Ag2CdTiS4 (space group I-42m) by r2SCAN -> electron effective mass for density of states calculations 1.3 m0, conduction-band effective DOS at 300 K 3.6e+19 per cm³, spacing of the two lowest CBs 0.47 eV, hole effective mass mh* 1.5 m0, valence band DOS mass 3.5 m0, effective density of states in the valence band at 300 K 1.6e+20 per cm³
Na2SrOsO6 (space group P21/c) by r2SCAN -> r²SCAN bandgap excluding SOC 1.26 eV
Pa2GeAs3 (space group P-4m2) by r2SCAN -> unscreened plasma energy of the conduction electrons 3.54 eV, smallest eigenvalue of the unscreened plasma frequency tensor 1.86 eV, lowest plasmon energy ħω_pl 17.55 eV, opaque-surface solar absorptance α_sol 48 %, visible transmittance T_vis at a film thickness of 10 nm 19 %, hyperbolic window width 0.00 eV
Fr3SiTe3 (space group C2/m) by r²SCAN+rVV10 -> electric field gradient Vzz at Si -1.94 ×10²¹ V/m², silicon electric field gradient (EFG) asymmetry parameter 0.02
Sr2Cu2CoO2S2 (space group I4/mmm) by r2SCAN -> electron effective mass for density of states calculations 1.1 m0, conduction-band effective DOS at 300 K 3e+19 per cm³, splitting between the lowest CB and the next like-spin CB 0.40 eV, hole effective mass mh* 2.0 m0, valence band DOS mass 5.6 m0, effective density of states in the valence band at 300 K 3.3e+20 per cm³
PbCu2(SeO3)3 (space group P-1) by r²SCAN+U -> mean atomic volume 14.3 Å3/atom
FeAuBr3Cl (space group P1) by r²SCAN+U+rVV10 -> Fe-projected spin moment magnitude from a calculation with spin-orbit coupling 3.79 μ_B, Br-projected spin moment magnitude from a calculation with spin-orbit coupling 0.12 μ_B, Cl-projected spin moment magnitude from a calculation with spin-orbit coupling 0.16 μ_B
Ca3MnO4 (space group Cmmm) by r²SCAN+U -> calculated minimum direct energy gap 3.73 eV
Sc4Ni2RuGa (space group R-3m) by r2SCAN (remark: metallic, and in good metals electrons carry most of the heat) -> Pugh's ratio B/G 2.13, longitudinal acoustic velocity 5.59 km s⁻¹, speed of sound (transverse waves) 3.01 km s⁻¹, Debye velocity 3.36 km s⁻¹, characteristic Debye temperature Θ 391 K, κ_min 0.99 W m-1 K-1
CaSn2S4 (space group Pnma) by r²SCAN+rVV10 -> second-order elastic constant C11 52.6 GPa, second-order elastic constant C12 31.5 GPa, second-order elastic constant C13 35.1 GPa, second-order elastic constant C22 56.1 GPa, second-order elastic constant C23 34.3 GPa, second-order elastic constant C33 82.3 GPa
LaNiRhAs2 (space group P4/nmm) by r2SCAN -> avg. Bader charge (La) 1.58 e, avg. Bader charge (Ni) -0.16 e, avg. Bader charge (Rh) -0.40 e, avg. Bader charge (As) -0.51 e
Ti5NbGa3 (space group P63/mcm) by r2SCAN -> net magnetization 0.16 Bohr magnetons per atom
Rb4BaPu3O12 (space group Im-3m) by r2SCAN -> mean atomic volume 17.1 Å3/atom
Rb4K3LiBr8 (space group R-3m) by r²SCAN+rVV10 -> electric field gradient Vzz at K 0.78 ×10²¹ V/m², potassium electric field gradient (EFG) asymmetry parameter 0.67, size of the K NMR quadrupolar coupling CQ 1.13 MHz, highest NQR transition frequency for K 0.606 MHz, electric field gradient Vzz at Li 0.01 ×10²¹ V/m², lithium electric field gradient (EFG) asymmetry parameter 0.02
LiFeAs (space group P4/nmm) by r2SCAN -> resistivity–mean free path product along the worst axis 373 ×10⁻¹⁶ Ω m²
Ba2GaO3F (space group P4/nmm) by r2SCAN -> energy offset between the first and second valence bands 0.00 eV